First-principles data

Mo diffusion along the Rh(111)/Si-terminated 3C-SiC(111) coincidence interface, periodic interface cell with 4:3 surface cells, 30° between the lattices, SiC strain 0.7% × 0.7% by PBEsol (remark: the same calculation in r2SCAN missed its lab check; an idealized interface) → vacancy-mediated migration barrier of substitutional Mo on Rh sites along [-101], as an Mo–vacancy pair 2.29 eV, vacancy-mediated migration barrier of substitutional Mo on Rh sites along [1-21], as an Mo–vacancy pair 2.29 eV